First-principles data

We ran TPSS on barium silver aluminum fluoride (BaAgAlF6) (P312) (at 6 GPa) and found that its onset of the high-absorption region (α ≥ 10/μm) is 6.863 eV, its reflectance at 589 nm is 4.542 %, its real part of the complex refractive index at 589 nm is 1.542, its absorption index k at 589 nm is 0.000, its real part of the complex refractive index at 193 nm is 1.777 and its absorption index k at 193 nm is 0.071. When SnSSe (P63mc) (+2% biaxial strain in the (0001) plane) is calculated with r²SCAN+D3(BJ), the volume is 25.3 A^3/atom. We ran r²SCAN on intermetallic Pd5SnPb (P4/mmm) (-1% uniaxial strain along [001]) and found that its ⟨ε_⊥⟩ is 0.412 %. We ran LDA on KBiSTe (R3m) (remark: without LO-TO splitting) and found that its maximum zone-center phonon frequency (no LO-TO splitting) is 213 1/cm. We ran PBEsol on Al2Si2O7 (P21/c) and found that its computed E_g^dir is 5.028 eV. When intermetallic TaCuAgAl (F-43m) is calculated with LDA, the volume is 14.9 A^3/atom. We ran MEAM (force field) on MnCo (Pm-3m) (+3% uniaxial strain along [001]) and found that its volume is 11.4 A^3/atom. We ran r²SCAN on strontium manganese antimonide (SrMnSb) (P4/nmm) (at 4.5 GPa) and found that its density of states N(E) averaged over approximately E_F ± 0.2 eV is 0.501 states/eV per atom, its spin polarisation in the vicinity of the Fermi level is -87.27 %, its shear modulus (VRH average) is 34.05 GPa, its modulus of elasticity (Hill average) is 86.76 GPa, its C11 is 111.0 GPa and its C12 is 42.97 GPa. Measurements on unstrained SiO2 (phase not stated) find a band gap of 9.0 eV (indirect). When keatite (SiO2) (P43212) (+3.6% shear strain between [001] and [110]) is calculated with DD-r²SCANH, the computed bandgap is 10.23 eV. When Ta2CN (I41/amd) is calculated with MACE-MPA-0 (machine-learned potential), the energy difference ΔE with respect to the P3m1 phase is -364.3 meV atom⁻¹. Experiment gives unstrained Ga0.5In0.5Sb (alloy, F-43m) a band gap of 0.43 eV. We ran r²SCAN on indium gallium antimonide (InGaSb2) (P4/mmm) (+3% uniaxial strain along [110], other dimensions held) and found that its computed bandgap is 0.00 eV. When AlGa4As2Sb3 (Imm2) (-1% biaxial strain in the (100) plane) is calculated with PBEsol, the volume is 25.8 A^3/atom. We ran PBEsol on intermetallic Nb3Cu (Cmmm) and found that its polycrystalline shear wave velocity is 2.385 km s⁻¹ and its Debye temperature derived from elastic moduli is 317.3 K. When intermetallic Zr3TaSn2 (P-3m1) is calculated with PBEsol, the density of states N(E) averaged over approximately E_F ± 0.2 eV is 0.631 states/eV per atom, the shear modulus (VRH average) is 39.69 GPa, the modulus of elasticity (Hill average) is 108.0 GPa, the C11 is 196.8 GPa, the C12 is 111.3 GPa and the C13 is 81.12 GPa. When intermetallic NbIr (Pmma) is calculated with SCAN, the density of states N(E) averaged over approximately E_F ± 0.4 eV is 0.795 states/eV per atom. When nickel cadmium phosphide (Ni5CdP) (P4/mmm) (on the lattice of Ni5InP) is calculated with LDA (VWN), the density of states N(E) averaged over approximately E_F ± 0.2 eV is 0.806 states/eV per atom. We ran r²SCAN on PtSbSe (Pmn21) (remark: without LO-TO splitting) and found that its maximum zone-center phonon frequency (no LO-TO splitting) is 209 1/cm. When U2Ni2In (P4/mbm) is calculated with rev-vdW-DF2+SOC, the magnetic moment is 0.39 μB/atom. We ran HSE06 on intermetallic CoCuAl (I4mm) (remark: doubtful: it includes the strain energy of another functional's geometry) and found that its ΔE_f is -0.03 eV atom⁻¹. We ran HSE06 on intermetallic UIrGa5 (P4/mmm) (+1% uniaxial strain along [100]) and found that its computed bandgap is 0.00 eV. When tantalum nickel germanide (TaNiGe) (P4/nmm) is calculated with SevenNet-0 (machine-learned potential), the Debye temperature derived from elastic moduli is 238.0 K. We ran r²SCAN on yttrium iron nickel germanide (Y2FeNiGe4) (Amm2) and found that its density of states N(E) averaged over approximately E_F ± 0.2 eV is 0.562 states/eV per atom, its shear modulus (VRH average) is 34.60 GPa, its modulus of elasticity (Hill average) is 93.98 GPa, its ν_H is 0.358, its longitudinal sound speed in the polycrystalline material is 4.786 km s⁻¹ and its polycrystalline shear wave velocity is 2.250 km s⁻¹. We ran MVS on Cr2Se2ClI (Pmm2) (+3% biaxial strain in the (001) plane) and found that its maximum atom-resolved spin moment is 3.304 μB. When intermetallic ScMn5 (P6/mmm) (on the lattice of ScCo5) is calculated with vdW-DF-C09, the magnetic moment is 0.00 μB/atom. We ran HSE06 on intermetallic Pt5Cu (P-6m2) and found that its density of states N(E) averaged over approximately E_F ± 0.2 eV is 0.835 states/eV per atom. When sodium lithium molybdenum oxide (NaLi2MoO4) (I-4) is calculated with LAK, the maximum atom-resolved spin moment is 0.718 μB. We ran PET-MAD-S 1.6 (machine-learned potential) on calcium platinum arsenide (CaPt2As) (I-42d) and found that its volume is 25.7 A^3/atom. When rubidium gold sulfide (RbAu3S2) (C2/m) is calculated with EV93, the CBM effective mass is 0.37 mₑ. When zirconium ruthenium carbide (Zr6RuC) (P-1) (on the lattice of Zr6RuO) is calculated with PBEsol, the computed bandgap is 0.00 eV. When MgCu2SnSe4 (I-4) is calculated with PET-OMAD-S (machine-learned potential), the ΔE_f is -0.49 eV atom⁻¹. We ran SevenNet-l3i5 (machine-learned potential) on rhodium iron bismuth oxide (RhFeBi2O8) (Cmmm) and found that its wavenumber of the lowest-lying optical phonon at the Brillouin zone centre (negative if imaginary) is 49.09 1/cm. We ran AM05 on Cd4PbSe2Te3 (I-4m2) (remark: doubtful: it includes the strain energy of another functional's geometry) and found that its ΔE_f is -0.32 eV atom⁻¹.